Ba2SnSbP in P21/m, holes | r²SCAN with spin–orbit coupling (remark: The undoped crystal's own electrons and holes change the coefficient by 10 μV/K or more up to 10¹⁹ per cm³ at 300 K, up to 10²⁰ at 600 K and up to 10²⁰ at 900 K, and the second set's often at heavier doping and lower temperature too. Those values, of which some even have their sign reversed, hang on the gap, and on giving electrons and holes the same relaxation time. r2SCAN usually makes a gap too narrow. HSE06 gives these bands a gap of 0.23 eV) | Seebeck coefficient at 600 K (doping 1e+18 per cm³): -81 μV/K | Seebeck coefficient at 600 K (doping 1e+19 per cm³): -35 μV/K | Seebeck coefficient at 600 K (doping 1e+20 per cm³): 165 μV/K | Seebeck coefficient at 600 K (doping 1e+21 per cm³): 33 μV/K
Sc2TiO5 in Cmcm, electrons | r²SCAN with spin–orbit coupling | highest power factor over relaxation time (300 K): 19 ×10¹⁰ W/(m K² s) | highest power factor over relaxation time (600 K): 28 ×10¹⁰ W/(m K² s) | highest power factor over relaxation time (900 K): 27 ×10¹⁰ W/(m K² s)